Computed values

formula & space group & system & theory & remark & result & experimental value \\
\hline
BeHg$_{4}$Te$_{5}$ & I$\bar{4}$ & under biaxial strain of +2.4% in the (001) plane, other dimensions fixed & r2SCAN meta-GGA & - & energy relative to the unstrained structure 10.04 meV per atom; average in-plane normal stress (+ tensile, − compressive) 1.978 GPa & - \\
Ag$_{3}$Mn$_{3}$Se$_{8}$V & R$\bar{3}$m & - & GGA-PBEsol & - & lowest q = 0 optical phonon frequency ν$_{opt}$ (minus sign if imaginary) 31.92 cm^-1 & - \\
CMo$_{2}$P$_{2}$Sr$_{2}$ & C2/m & - & MGGAC & - & mean density of states in a window of roughly ±0.2 eV centred on E$_{F}$ 0.635 states/eV per atom & - \\
FeIr6Cu & P4/mmm & on the lattice of FePt6Cu & r2SCAN meta-GGA & - & mean density of states in a window of roughly ±0.2 eV centred on E$_{F}$ 1.042 states/eV per atom; spin polarisation near the Fermi level -1.71 %; largest local magnetic moment (spin contribution) 3.344 μ_B & - \\
Sc3Sb2Te & P-3m1 & on the lattice of Y3Sb2Te & HSE06 hybrid DFT & - & single-crystal elastic constant C33 69.27 GPa; single-crystal elastic constant C44 25.63 GPa; VRH Poisson's ratio 0.191; longitudinal acoustic velocity (polycrystalline average) 3.833 km s⁻¹; S-wave velocity of the polycrystalline material 2.370 km s⁻¹; Θ$_{D}$ (elastic) 251.9 K & - \\
AlAuO$_{4}$Si & I$\bar{4}$ & - & HSE06 hybrid DFT & - & computed direct gap E$_{g}$,dir 2.665 eV & - \\
As$_{3}$Li$_{4}$MnO$_{12}$V & P1 & - & GGA-PBEsol & - & formation energy from the elements -1.70 eV/atom & - \\
TiRh & P4/mmm & - & r2SCAN meta-GGA & - & average Fermi velocity 3.571 10⁵ m/s & - \\
La2Ir3PdSi4 & P-4m2 & - & SevenNet-0 (machine-learned potential) & - & mean atomic volume 18.1 Å³ per atom & - \\
GaPdY & P$\bar{6}$2m & biaxially strained by -0.8% in the (0001) plane & r²SCAN-L & - & average in-plane normal stress (+ tensile, − compressive) -1.253 GPa & - \\
BiPPb$_{4}$S & I4mm & at 1 GPa & HSE06 hybrid DFT & doubtful & computed direct gap E$_{g}$,dir 0.413 eV & - \\
Pb2SnZnTe4 & Pm & - & PET-OMat-S (machine-learned potential) & - & mean atomic volume 39.5 Å³ per atom & - \\
C$_{2}$FeSc & Amm2 & - & GGA-PBEsol & - & orbital moment of the most magnetic element 0.024 μ_B & - \\
CeCoGeH & P4/nmm & - & GGA-PBEsol & - & computed E$_{g}$ 0.00 eV & - \\
Mg2Cd2ZnS5 & Cm & - & MACE-MPA-0 (machine-learned potential) & - & formation energy from the elements -0.98 eV/atom & - \\
C6H12AgN2O8 & P-1 & at 8 GPa & r²SCAN+D3(BJ) & - & a 4.358 Å; unit cell dimension b 5.892 Å; cell parameter along the c axis 8.846 Å; density 2.737 g/cm3; nearest-neighbor distance averaged over all atoms 1.157 Å; shortest H–X distance (X in the first shell) 0.978 Å & - \\
AlC$_{2}$GeMo$_{4}$ & P$\bar{6}$m2 & biaxially strained by +2.4% in the (10$\bar{1}$0) plane & HSEsol & - & mean density of states in a window of roughly ±0.2 eV centred on E$_{F}$ 0.444 states/eV per atom; energy relative to the unstrained structure 19.58 meV per atom; average in-plane normal stress (+ tensile, − compressive) 9.642 GPa & - \\
Ba$_{2}$O$_{6}$SnTi & Fm$\bar{3}$m & uniaxial [110] strain of -3% & rigid-ion Morse (force field) & - & mean atomic volume 13.2 Å³ per atom & - \\
CuGa$_{2}$Hf$_{2}$Ni$_{3}$ & P3m1 & uniaxial [0001] strain of +1.5% & r2SCAN meta-GGA & - & ⟨ε$_{⊥}$⟩ -0.344 % & - \\
cubic potassium metatantalate & - & - & GGA-PBEsol & - & CBM effective mass 0.38 m_0 & electron mass = 0.8 m_e (perovskite, density-of-states, Seebeck coefficient) \\
Re$_{3}$Se$_{2}$Te$_{4}$ & P$\bar{6}$m2 & - & rVV10 & - & mean density of states in a window of roughly ±0.2 eV centred on E$_{F}$ 0.831 states/eV per atom; spin polarisation near the Fermi level 29.53 %; largest local magnetic moment (spin contribution) 0.711 μ_B & - \\
NiPdSn$_{4}$ & P4/mmm & uniaxial [001] strain of +0.75% & GGA-PBEsol & - & computed E$_{g}$ 0.00 eV & - \\
Ga2Se2Te & I41md & - & r2SCAN meta-GGA & - & reciprocal of the direction-averaged inverse hole effective mass 0.483 m_0 & - \\
Na2LaSbSe4 & P2/m & - & WC & - & reciprocal of the direction-averaged inverse hole effective mass 0.389 m_0 & - \\